wurtzite zinc oxide (#186); an optimally tuned hybrid (PBE-based); tuned share of exact exchange at short range: 26.7 %; spread of the Wannier function that it's tuned on: 0.99 Å²
Sc2GeTe (P-6m2); r2SCAN+rVV10; magnetic moment: 0.0 μB per atom